a shorted capacitor of polar (Pca21) Hf0.5Zr0.5O2 (001) between Ti-ended TiN(111) electrodes, 8 cation planes thick, ordered alloy, rock-salt TiN strained to fit the film, abrupt single-domain model, polarization counted from cubic fluorite, with Zr in place of all the outermost cations at its top interface, polarized away from the top interface, at the interface that the polarization points toward by r2SCAN+rVV10 (remark: not checked against measurements; the film became distorted at an interface; the film reconstructed here) -> distance from the film's outermost cations to the electrode's first plane 2.63 Å, buckling of the electrode's first plane 0.20 Å, Bader charge of the nearer half of the electrode 5.88 e/nm², mean Bader charge of the film's outermost O -1.42 e, greatest height of the film's O beyond its outermost cations 1.53 Å
ferroelectric Pca2_1 ZrO2(001) film sandwiched between Ti-terminated TiN(111) electrodes under short-circuit conditions, 8 cation planes thick, rock-salt TiN strained to fit the film, abrupt single-domain model, polarization counted from cubic fluorite, with 1/2 N added for each outermost cation at its top interface, polarized toward the top interface, at the interface that the polarization points toward by r2SCAN+rVV10 (remark: not checked against measurements; the film reconstructed here) -> distance from the film's outermost cations to the electrode's first plane 2.69 Å, buckling of the electrode's first plane 0.24 Å, Bader charge of the nearer half of the electrode 9.53 e/nm², mean Bader charge of the film's outermost N -1.84 e, mean Bader charge of the film's outermost O -1.38 e, greatest height of the film's N beyond its outermost cations 1.36 Å
ferroelectric Pca2_1 Hf0.5Zr0.5O2(001) film sandwiched between O-terminated RuO2(100) electrodes under short-circuit conditions, 8 cation planes thick, ordered alloy, rutile RuO2 strained to fit the film, abrupt single-domain model, polarization counted from cubic fluorite, with 1/2 O removed and 1/2 F added for each outermost cation at its top interface, polarized toward the top interface, at the interface that the polarization points toward by r2SCAN+rVV10 (remark: not checked against measurements; an electrode reconstructed; the film reconstructed here) -> distance from the film's outermost cations to the electrode's first plane 1.33 Å, buckling of the electrode's first plane 0.42 Å, Bader charge of the nearer half of the electrode -3.89 e/nm², mean Bader charge of the film's outermost F -0.74 e, mean Bader charge of the film's outermost O -1.20 e, greatest height of the film's F beyond its outermost cations 1.27 Å
short-circuited Mo(110)/wurtzite Al0.67Sc0.33N(0001)/Mo(110) capacitor, 8 cation planes thick, ordered alloy with zigzag chains of the rarer cation, bcc Mo strained to fit the film, abrupt single-domain model, with 1/3 N removed for each outermost cation at its top interface, polarized toward the top interface, at the interface that the polarization points toward by r2SCAN+rVV10 (remark: not checked against measurements) -> distance from the film's outermost cations to the electrode's first plane 2.43 Å, buckling of the electrode's first plane 0.41 Å, Bader charge of the nearer half of the electrode -3.66 e/nm², mean Bader charge of the film's outermost N -2.21 e, greatest height of the film's N beyond its outermost cations -0.33 Å
a shorted capacitor of wurtzite ZnO (0001) between C-ended TiC(111) electrodes, 8 cation planes thick, rock-salt TiC strained to fit the film, abrupt single-domain model, at the interface that the polarization points away from by r2SCAN+rVV10 (remark: not checked against measurements; the electrode is strained by up to 5.7%; an electrode reconstructed) -> distance from the film's outermost cations to the electrode's first plane 3.43 Å, buckling of the electrode's first plane 0.00 Å, Bader charge of the nearer half of the electrode 3.84 e/nm², mean Bader charge of the film's outermost O -1.31 e, greatest height of the film's O beyond its outermost cations 0.72 Å
tetragonal (P4mm) KNbO3(001) sandwiched between NbO2-terminated SrNbO3(001) electrodes under short-circuit conditions, 17 cation planes thick, ending in KO, cubic perovskite SrNbO3 strained to fit the film, started as one domain, polarity named as it started, at the interface that the polarization points toward by r2SCAN+rVV10 (remark: not checked against measurements; the film split into two opposed domains, so its polarization and field are only means) -> distance from the film's outermost cations to the electrode's first plane 2.20 Å, buckling of the electrode's first plane 0.24 Å, Bader charge of the nearer half of the electrode 2.52 e/nm², mean Bader charge of the film's outermost O -1.20 e, greatest height of the film's O beyond its outermost cations 0.19 Å
wurtzite Al0.75Y0.25N(0001) sandwiched between short-circuited Zr(0001) electrodes, 8 cation planes thick, ordered alloy with zigzag chains of the rarer cation, hcp Zr strained to fit the film, single domain, at the interface that the polarization points toward by r2SCAN+rVV10 (remark: not checked against measurements; an interface reacted) -> distance from the film's outermost cations to the electrode's first plane 2.51 Å, buckling of the electrode's first plane 0.42 Å, Bader charge of the nearer half of the electrode 2.14 e/nm², mean Bader charge of the film's outermost N -2.29 e, greatest height of the film's N beyond its outermost cations -0.03 Å
FE Hf0.5Zr0.5O2(001) (Pca2_1) between Si-terminated CoSi2(001) plates with no voltage across them, 8 cation planes thick, ordered alloy, fluorite-type CoSi2 strained to fit the film, abrupt single-domain model, polarization counted from cubic fluorite, with 1/2 O removed for each outermost cation at its top interface, polarized toward the top interface, at the interface that the polarization points toward by r2SCAN+rVV10 (remark: not checked against measurements; the electrode is strained by up to 5.1%) -> distance from the film's outermost cations to the electrode's first plane 2.22 Å, buckling of the electrode's first plane 0.13 Å, Bader charge of the nearer half of the electrode -2.62 e/nm², mean Bader charge of the film's outermost O -1.49 e, greatest height of the film's O beyond its outermost cations 0.54 Å
shorted capacitor of polar (Pca21) Hf0.5Zr0.5O2 (001) on Ti-ended TiN(111) and under Pd(111), 8 cation planes thick, ordered alloy, rock-salt TiN and fcc Pd strained to fit the film, abrupt single-domain model, polarization counted from cubic fluorite, polarized away from the top interface, at the interface that the polarization points toward by r2SCAN+rVV10 (remark: not checked against measurements; the top electrode is strained by up to 5.4%; the film became distorted at an interface; the film reconstructed here) -> distance from the film's outermost cations to the electrode's first plane 2.66 Å, buckling of the electrode's first plane 0.17 Å, Bader charge of the nearer half of the electrode 5.94 e/nm², mean Bader charge of the film's outermost O -1.42 e, greatest height of the film's O beyond its outermost cations 1.57 Å
short-circuited Pd(111)/wurtzite Ga0.67Sc0.33N(0001)/Pd(111) capacitor, 8 cation layers, ordered alloy with the minority cation in zigzag chains, fcc Pd electrodes strained to the film's in-plane lattice, abrupt interfaces, single domain, at the interface P points away from by r2SCAN+rVV10 (remark: not checked against measurements) -> distance from the film's outermost cations to the electrode's first plane 2.59 Å, buckling of the electrode's first plane 0.32 Å, Bader charge of the nearer half of the electrode 1.35 e/nm², mean Bader charge of the film's outermost N -1.44 e, greatest height of the film's N beyond its outermost cations 0.59 Å
short-circuited V(111)/wurtzite AlN(0001)/V(111) capacitor, 8 cation planes thick, bcc V strained to fit the film, abrupt single-domain model, at the interface that the polarization points away from by r2SCAN+rVV10 (remark: not checked against measurements; an electrode reconstructed) -> distance from the film's outermost cations to the electrode's first plane 2.29 Å, buckling of the electrode's first plane 0.33 Å, Bader charge of the nearer half of the electrode 4.53 e/nm², mean Bader charge of the film's outermost N -2.22 e, greatest height of the film's N beyond its outermost cations 0.68 Å
a shorted capacitor of tetragonal (P4mm) PbZr0.5Ti0.5O3 (001) between TiC(001) electrodes, 17 cation planes thick, ending in (Zr,Ti)O2, ordered alloy, rock-salt TiC strained to fit the film, abrupt single-domain model, at the interface that the polarization points away from by r2SCAN+rVV10 (remark: not checked against measurements; the electrode is strained by up to 7.7%) -> distance from the film's outermost cations to the electrode's first plane 2.46 Å, buckling of the electrode's first plane 0.23 Å, Bader charge of the nearer half of the electrode 2.01 e/nm², mean Bader charge of the film's outermost O -1.27 e, greatest height of the film's O beyond its outermost cations 0.37 Å
polar Pca2_1 Hf0.5Zr0.5O2(111) slab between the (0001) faces of two ruthenium electrodes shorted together, 6 cation planes thick, ordered alloy, hcp Ru strained to fit the film, abrupt single-domain model, polarization counted from cubic fluorite, with Mo in place of the metal of the electrode's first plane at its top interface, polarized toward the top interface, at the interface that the polarization points away from by r2SCAN+rVV10 (remark: not checked against measurements) -> distance from the film's outermost cations to the electrode's first plane 2.86 Å, buckling of the electrode's first plane 0.15 Å, Bader charge of the nearer half of the electrode 1.27 e/nm², mean Bader charge of the film's outermost O -1.25 e, greatest height of the film's O beyond its outermost cations 0.94 Å
short-circuited Ta(111)/wurtzite Al0.86B0.14N(0001)/Ta(111) capacitor, 8 cation planes thick, ordered alloy with zigzag chains of the rarer cation, bcc Ta strained to fit the film, single domain, at the interface that the polarization points away from by r2SCAN+rVV10 (remark: not checked against measurements; an electrode reconstructed; an interface reacted) -> distance from the film's outermost cations to the electrode's first plane 2.27 Å, buckling of the electrode's first plane 0.41 Å, Bader charge of the nearer half of the electrode 5.11 e/nm², mean Bader charge of the film's outermost N -2.23 e, greatest height of the film's N beyond its outermost cations 0.96 Å
polar Pca2_1 Hf0.5Zr0.5O2(001) slab between the (110) faces of two tungsten electrodes shorted together, 8 cation planes thick, ordered alloy, bcc W strained to fit the film, abrupt single-domain model, polarization counted from cubic fluorite, with V in place of all the outermost cations and 1/2 O added for each outermost cation at its top interface, polarized away from the top interface, at the interface that the polarization points toward by r2SCAN+rVV10 (remark: not checked against measurements) -> distance from the film's outermost cations to the electrode's first plane 2.57 Å, buckling of the electrode's first plane 0.35 Å, Bader charge of the nearer half of the electrode 0.00 e/nm², mean Bader charge of the film's outermost O -1.26 e, greatest height of the film's O beyond its outermost cations 0.92 Å
a shorted capacitor of wurtzite AlN (0001) between Pt(111) electrodes, 8 cation planes thick, fcc Pt strained to fit the film, abrupt single-domain model, with 2/3 N added for each outermost cation at its top interface, polarized toward the top interface, at the interface that the polarization points toward by r2SCAN+rVV10 (remark: not checked against measurements; an electrode reconstructed) -> distance from the film's outermost cations to the electrode's first plane 2.98 Å, buckling of the electrode's first plane 1.10 Å, Bader charge of the nearer half of the electrode 1.64 e/nm², mean Bader charge of the film's outermost N -1.85 e, greatest height of the film's N beyond its outermost cations 1.85 Å
a shorted capacitor of wurtzite Al0.67Sc0.33N (0001) on Pt(111) and under W-ended WN(0001), 8 cation planes thick, ordered alloy with zigzag chains of the rarer cation, fcc Pt and NiAs-type WN strained to fit the film, abrupt single-domain model, polarized away from the top interface, at the interface that the polarization points away from by r2SCAN+rVV10 (remark: not checked against measurements) -> distance from the film's outermost cations to the electrode's first plane 2.46 Å, buckling of the electrode's first plane 0.08 Å, Bader charge of the nearer half of the electrode 3.64 e/nm², mean Bader charge of the film's outermost N -1.99 e, greatest height of the film's N beyond its outermost cations 0.86 Å
polar Pca2_1 HfO2(001) slab between the (110) faces of two tungsten electrodes shorted together, 8 cation planes thick, bcc W strained to fit the film, abrupt single-domain model, polarization counted from cubic fluorite, with 1/2 O added and 1/2 H added for each outermost cation at its top interface, polarized toward the top interface, at the interface that the polarization points away from by r2SCAN+rVV10 (remark: not checked against measurements) -> distance from the film's outermost cations to the electrode's first plane 2.79 Å, buckling of the electrode's first plane 0.24 Å, Bader charge of the nearer half of the electrode 3.22 e/nm², mean Bader charge of the film's outermost O -1.26 e, greatest height of the film's O beyond its outermost cations 1.48 Å
polar Pca2_1 HfO2(001) slab between the (110) faces of two molybdenum electrodes shorted together, 8 cation planes thick, bcc Mo strained to fit the film, abrupt single-domain model, polarization counted from cubic fluorite, with 1/2 O added for each outermost cation at its top interface, polarized away from the top interface, at the interface that the polarization points away from by r2SCAN+rVV10 (remark: not checked against measurements) -> distance from the film's outermost cations to the electrode's first plane 3.03 Å, buckling of the electrode's first plane 0.34 Å, Bader charge of the nearer half of the electrode 6.73 e/nm², mean Bader charge of the film's outermost O -1.22 e, greatest height of the film's O beyond its outermost cations 1.79 Å
tetragonal PbTiO3(001) thin film (space group P4mm) with gold (001) top and bottom electrodes shorted together, 16 cation planes thick, ending in TiO2 below and PbO above, fcc Au strained to fit the film, abrupt single-domain model, polarized toward the top interface, reached by spontaneous reversal from the opposite polarity, at the interface that the polarization points away from by r2SCAN+rVV10 (remark: not checked against measurements; the electrode is strained by up to 5.7%; the film reconstructed here) -> distance from the film's outermost cations to the electrode's first plane 2.55 Å, buckling of the electrode's first plane 0.03 Å, Bader charge of the nearer half of the electrode 1.68 e/nm², mean Bader charge of the film's outermost O -1.15 e, greatest height of the film's O beyond its outermost cations 0.31 Å
short-circuited LaNiO3(001)/wurtzite GaN(0001)/LaNiO3(001) capacitor with NiO2-terminated electrodes, 8 cation planes thick, cubic perovskite LaNiO3 strained to fit the film, single domain, at the interface that the polarization points away from by r2SCAN+rVV10 (remark: not checked against measurements; an electrode reconstructed; an interface reacted) -> distance from the film's outermost cations to the electrode's first plane 2.04 Å, buckling of the electrode's first plane 3.12 Å, Bader charge of the nearer half of the electrode -6.08 e/nm², mean Bader charge of the film's outermost N -0.80 e, greatest height of the film's N beyond its outermost cations 3.24 Å
wurtzite-type Al0.86B0.14N(0001) capacitor with N-terminated TiN(111) electrodes at zero bias, 8 cation planes thick, ordered alloy with zigzag chains of the rarer cation, rock-salt TiN strained to fit the film, single domain, at the interface that the polarization points away from by r2SCAN+rVV10 (remark: not checked against measurements; an electrode reconstructed; an interface reacted) -> distance from the film's outermost cations to the electrode's first plane 3.21 Å, buckling of the electrode's first plane 0.45 Å, Bader charge of the nearer half of the electrode 4.46 e/nm², mean Bader charge of the film's outermost N -2.18 e, greatest height of the film's N beyond its outermost cations 1.27 Å
tetragonal PbZr0.5Ti0.5O3(001) thin film (space group P4mm) with gold (001) top and bottom electrodes shorted together, 17 cation planes thick, ending in PbO, ordered alloy, fcc Au strained to fit the film, abrupt single-domain model, at the interface that the polarization points toward by r2SCAN+rVV10 (remark: not checked against measurements) -> distance from the film's outermost cations to the electrode's first plane 2.66 Å, buckling of the electrode's first plane 0.14 Å, Bader charge of the nearer half of the electrode -1.67 e/nm², mean Bader charge of the film's outermost O -1.22 e, greatest height of the film's O beyond its outermost cations -0.27 Å
tetragonal PbTiO3(001) thin film (space group P4mm) with iridium (001) top and bottom electrodes shorted together, 16 cation planes thick, ending in TiO2 below and PbO above, fcc Ir strained to fit the film, abrupt single-domain model, polarized toward the top interface, at the interface that the polarization points away from by r2SCAN+rVV10 (remark: not checked against measurements) -> distance from the film's outermost cations to the electrode's first plane 2.34 Å, buckling of the electrode's first plane 0.00 Å, Bader charge of the nearer half of the electrode 2.16 e/nm², mean Bader charge of the film's outermost O -1.10 e, greatest height of the film's O beyond its outermost cations 0.32 Å